Simulation summary

formula  symmetry  case  functional  result
trigonal MgCd₂S₃  P3̄m1  biaxial ε∥ = -0.5%, (0001) plane  HSE06  calculated band gap 1.89 eV
Y3AuNiCuAl3  P-6  -  optB86b-vdW  formation energy -0.67 eV per atom